Simulation summary

PBE run on Si₆VW₂ [Fmmm, #69] finished: cell length a = 4.540 Å, length of lattice vector b = 7.861 Å, c-axis lattice parameter = 13.60 Å, ρ_calc = 8.036 g cm⁻³, average nearest-neighbor distance = 2.596 Å
PBE+D3(BJ) run on 1T-hafnium disulphide, (0001) in-plane biaxial strain of -1% finished: relative change in the (0001) interplanar spacing = 0.382 %
PBEsol run on BaGeK₂O₄ [I4̄, #82], at a pressure of 3 GPa finished: volume per atom = 18 Å^3/atom
PET-OMAD-S (machine-learned potential) run on LaRu3SiSb [P-6m2] finished: G_VRH = 68.00 GPa, aggregate Young's modulus Y (VRH) = 178.9 GPa, stiffness matrix element C11 = 221.0 GPa, stiffness matrix element C12 = 109.2 GPa, stiffness matrix element C13 = 129.9 GPa, stiffness matrix element C33 = 298.3 GPa